Calculated properties

formula	space group	functional	K0 [GPa]
Ir1 Ni1 Sn4	P4/mmm	MACE-MPA-0 (machine-learned potential)	89